## the aqueous cleavage of the Si-O bond of Si(CH2NH2)(OH)2-OSiH3 (a cluster model of a low-k film or a silane's monolayer) by HF2⁻, 3 further explicit waters, etchant at 1 mol/L, associative path
r2SCAN-D4/SMD//B3LYP-D4 results
remark: this method missed its lab check
effective activation Gibbs energy at 25 °C (maximum rise above the lowest preceding minimum, reactants included): 45.5 kJ mol⁻¹
log10 of the Eyring rate constant per bond (s⁻¹) at 25 °C and 1 M etchant: 4.8

## F-terminated β-Ga2O3(010) (11.6 F/nm²), reaction Ga(OCH3)3* → Ga vacancy + Ga(OCH3)3(g) at a top Ga atom (originally bonded to 3 F and 2 O), 1.37 nm² cell
rev-vdW-DF2//r2SCAN+rVV10 results
remark: not checked against measurements; a state may be metastable; the surface is metastable, as it has a lower form
desorption energy of the volatile etch product: 4.96 eV

## amorphous In-Ga-Zn oxide (In:Ga:Zn = 5:1:3), O atom (bonded to 2 In and 2 Zn; 3.65 Å from the defect) at an O vacancy holding one H (charge -1; as H on metal; the missing O was bonded to 1 Ga and 2 Zn; nearest metals In at 1.6 Å, In at 1.8 Å, Zn at 1.9 Å, Zn at 3.5 Å and In at 3.6 Å)
DFT-r2SCAN results
remark: not checked against measurements; a learned potential made the glass; it may ionize in a larger cell; metals trap two of the electrons, and in HSE06 such forms are almost never as stable as charge +1; without the cell's charged background, about 0.2 eV higher per unit of positive charge; with the core hole its sign may differ
initial-state O 1s core-level binding energy shift relative to the O average in the defect-free film: -0.26 eV
initial-state ΔBE(O 1s) vs. the same atom without the defect: -0.07 eV

## HfZrO4 (Cmmm, No. 65), B in an interstitial position
r2SCAN with HSE06 band edges results
remark: a lower state may be missing; a further charge may be stable
q_max (stable charge states): 3 e

## e + ZrCl2Br2 → Cl + ZrClBr2+ + 2e (dissociative ionization, gas phase)
PBE0-D3(BJ)//ωB97X-D3(BJ) results
remark: not checked against measurements
thermochemical onset at 0 K: 12.54 eV

## Si-I, Tc in an interstitial position, charge -1, spin 1, about Td symmetry, nucleus: Tc with 10 Si at 2.44 to 2.72 Å, part of the defect and with the most spin
PBEsol on HSE06 geometries results
remark: not checked against measurements; sensitive to the k-mesh
quadrupole coupling eQVzz/h of ⁹⁹Tc: 0.00 MHz

## gaseous AlMe(NH2), name: amido(methyl)aluminium
ωB97X-D3(BJ) results
r(Al-C): 1.971 Å
r(Al-N): 1.781 Å
bond angle ∠(C–Al–N): 117 °

## non-crystalline InGaZnO4 formed by cooling at 3 kelvin per picosecond, In atom (with a share of the trapped electrons; neighbours O at 2.16, 2.30, 2.33 and 2.42 Å; nearest metal Zn at 2.66 Å; 3.46 Å from the defect) at interstitial H (charge -1; as a hydroxyl; nearest metals Zn at 2.3 Å, Zn at 2.6 Å, Zn at 2.6 Å, In at 2.7 Å and Zn at 2.9 Å)
HSE06 on r2SCAN geometries results
remark: such values missed their lab check, which had only other elements; a learned potential made the glass; metals trap two of the electrons, and in HSE06 such forms are almost never as stable as charge +1; includes a lasting rearrangement of the glass
¹¹⁵In NQCC (C_Q): -315 MHz
electric-field-gradient (EFG) asymmetry η: 0.28

## gaseous AlCl3(NHMe2), name: trichloro(dimethylamine)aluminium
binary-encounter-Bethe (BEB) theory on Hartree-Fock orbitals with an ωB97M-V threshold results
remark: not checked against measurements
total electron impact ionisation cross-section at 100 eV: 18.4 Å²
total electron impact ionisation cross-section at 200 eV: 14.4 Å²
total electron impact ionisation cross-section at 500 eV: 8.31 Å²
total electron impact ionisation cross-section at 1000 eV: 5.00 Å²

## amorphous SiO2 with 4.1 OH/nm², reaction [C4H12NSi]* + Ru(cymene)(chd) → [C4H12NSi]Ru(cymene)* + chd (Ru(cymene)(chd) = (1,3-cyclohexadiene)(p-cymene)ruthenium) at a full inhibitor layer of bis(dimethylamino)dimethylsilane (bound by SiMe2(NMe2)2 + H* → SiC4H12N* + C2H7N; 2.1 per nm²), 1.45 nm² cell, gas at 10 Pa
transition-state theory on r2SCAN+rVV10 results
remark: not checked against measurements; a spectator ligand has slipped on or left its metal; no saddle was found; one patch of a glass that a learned potential made; the products lie above the transition state; the slab has a lower form; with estimated vibrations
common logarithm of the net per-site reaction rate in s⁻¹ at 150 °C, competition from other reactions ignored: -31.5
common logarithm of the net per-site reaction rate in s⁻¹ at 250 °C, competition from other reactions ignored: -25.5
common logarithm of the net per-site reaction rate in s⁻¹ at 350 °C, competition from other reactions ignored: -21.4

## zinc-blende GaP (F-43m, No. 216), Al–vacancy pair moving on the Ga sublattice, path: the lowest for long-range travel, charge -3
DFT-PBEsol results
remark: a rival form or path lies close; not checked against measurements
ΔP_min, lowest principal value of the transition-state elastic dipole tensor less the orientational average of the ground-state one (P > 0 for expansion): -3.3 eV
second-largest eigenvalue of the migration dipole tensor P_sad − ⟨Pgs⟩, ground state averaged over its orientations, positive sign for dilation: -0.1 eV
maximum eigenvalue of the elastic dipole difference P_saddle − ⟨Pgs⟩, with ⟨ ⟩ the average over orientations (positive = expansive): 5.0 eV

## rupture of the Si–Si bond in Si(SiH3)2(OH)-SiH3 (a cluster representing silicon) by hydrolysis in aqueous medium with HF as promoter, 3 further explicit waters, etchant at 1 mol/L, associative path
ωB97M-V/SMD//B3LYP-D4 results
remark: this method missed its lab check; the change with temperature is unreliable
effective activation Gibbs energy at 80 °C (maximum rise above the lowest preceding minimum, reactants included): 136.9 kJ mol⁻¹
log10 of the Eyring rate constant per bond (s⁻¹) at 80 °C and 1 M etchant: -7.4

## aqueous scission of the silicon–oxygen bond in Si(OSiH3)2(OH)-OSiH3 (a molecular model for SiO2) by H3PO4 in the presence of H3O⁺, 3 further explicit waters, etchant at 1 mol/L, its parts already together, associative path
ωB97M-V/C-PCM//B3LYP-D4 results
remark: this method missed its lab check; in ωB97M-V/SMD it lies below a neighboring minimum, so is no barrier from that side
G(TS3, Si-O breaking) − ΣG(isolated reactants) at 25 °C: 58.2 kJ mol⁻¹

## the reaction AlH(N(CH3)2)* → AlH* + N(CH3)2* on Al/Ni-terminated NiAl(110)
harmonic transition-state theory on rev-vdW-DF2 results
remark: this method missed its lab check on barriers
log10 kf(200 °C) in s⁻¹: 2.1
log10 kf(300 °C) in s⁻¹: 3.9
log10 kf(400 °C) in s⁻¹: 5.2
log10 of the backward rate constant in site⁻¹ s⁻¹ at 300 °C and unit coverages: 10.3

## beta-Si3N4 (P6_3/m, No. 176), Sc dopant on a Si site, in its lowest form at each charge
DD-r2SCAN results
remark: not checked against measurements
relaxation volume in charge state 0: 12.2 Å³

## reaction Ti(CH3)2Cp2* → Ti(CH2)(CH3)Cp2* + H* on Si-terminated TiSi(210) (axes b < c < a)
harmonic transition-state theory on RPBE//rev-vdW-DF2 results
remark: the barrier may be too low, as DFT didn't follow the whole path; the reactant is unbound in this method, so this means little
log10 kf(200 °C) in s⁻¹: 0.4
log10 kf(300 °C) in s⁻¹: 2.5
log10 kf(400 °C) in s⁻¹: 4.0

## gas-phase reaction Si(NMe2)3(dmp) → Si(NMe2)3 + dmp, dmp: 3-dimethylaminopropyl
a collision-limit estimate on r2SCAN-D4//PBE0-D3(BJ) results
remark: not checked against measurements
upper-bound log10 k(p→∞) at 200 °C, with k in s⁻¹: -15.1
upper-bound log10 k(p→∞) at 300 °C, with k in s⁻¹: -8.6
upper-bound log10 k(p→∞) at 400 °C, with k in s⁻¹: -4.1

## monoclinic (P21/c) Hf0.5Zr0.5O2 with Ta on 3.12% of the cation sites and N on 1.56% of the anion sites, stress-free, one quasi-random Zr16Hf15TaO63N cell
r2SCAN+rVV10 results
remark: not checked against measurements
direction-averaged optical permittivity: 4.82

## magnesium- and zirconium-codoped wurtzite AlN, with 12.5% and 12.5% of cation sites occupied, respectively, stress-free, one quasi-random Al36Mg6Zr6N48 cell
DFT-r2SCAN results
remark: the same calculation in r2SCAN+rVV10 missed its lab check
ε∞ perpendicular to c: 4.73
extraordinary component of the high-frequency dielectric tensor, E ∥ c: 4.98

## amorphous indium gallium zinc oxide with an atomic ratio of In:Ga:Zn = 2:1:1, O atom (neighbours Zn at 1.89 Å (which has 3 O), Zn at 1.99 Å (4 O), In at 2.16 Å (4 O), In at 2.28 Å (6 O); 2.69 Å from the defect) at an O vacancy (charge 0; the missing O was bonded to 2 In and 2 Zn; nearest metals Zn at 1.6 Å, In at 1.9 Å, In at 2.2 Å, Zn at 2.4 Å and In at 3.5 Å)
HSE06 ΔSCF on r2SCAN geometries results
remark: not checked against measurements; a learned potential made the glass
ΔEB(O 1s) with respect to the pristine-film O average: 0.45 eV

## the gas-phase reaction SbH2(nPr) → SbH3 + propene
PBE0-D3(BJ) results
remark: not checked against measurements
single-step enthalpy barrier at 298 K: 231.6 kJ mol⁻¹
molar entropy of activation for one step at 298 K and 1 bar: 3 J/(mol K)

## monoclinic HfO2(-111) hydroxylated to 2.3 OH/nm² at terminal sites and 2.3 OH/nm² at bridging sites, MoO2Cl2 adsorbed, 1.31 nm² cell
ωB97M-V//r2SCAN+rVV10 results
remark: not checked against measurements
adsorption energy for molecular (undissociated) adsorption, negative if favorable: -2.41 eV

## Al(CH3)2ClI(ads) → Al(CH3)ClI(ads) + CH3(ads) on Al3Ta(110) with Al termination
rev-vdW-DF2 results
remark: this method missed its lab check; the barrier may be too low, as DFT didn't follow the whole path
activation barrier relative to the adsorbed reactant: 0.92 eV

## wurtzite GaN containing 2.08 at.% boron relative to total cations, stress-free, one quasi-random Ga47BN48 cell, single domain
r2SCAN+rVV10 results
remark: not checked against measurements
elastic constant C11: 369 GPa
elastic constant C12: 137 GPa
elastic constant C13: 99 GPa
elastic constant C33: 409 GPa
elastic constant C44: 99 GPa